Calculated properties

| Formula | Symmetry | Theory | Remark | Result |
|---|---|---|---|---|
| rock salt MgS | Fm-3m | PBEsol | - | Poisson's ratio (Voigt–Reuss–Hill average) 0.217; longitudinal sound speed in the polycrystalline material 7.513 km/s; transverse sound velocity vt of the polycrystalline aggregate 4.517 km/s; Debye temperature from elastic wave velocities 574.3 K |
| Pb2HfTiO6 | P4mm | PBEsol | doubtful | me* 0.46 m_e |
| ZrSi3O8 | P-4m2 | PBEsol | - | average volume per atom 20.0 Å^3/atom |
| Ac2ZnPb | Fm-3m | PET-OMat-S (machine-learned potential) | - | softest optical mode frequency at q = 0 (negative if unstable) 67.79 cm⁻¹ |